PBEsol on r2SCAN geometries gives Zn_Nb substitutional defect in amorphous Ni60Nb40 (averaged over sites) (remark: the same calculation in r2SCAN missed its lab check; a learned potential made the glass; only 2 sites gave a value; sites were chosen for an easy hop of the host's atom) a difference in vacancy-mediated diffusion activation energy from Nb self-diffusion, taken as barrier difference less vacancy binding energy of -0.28 eV.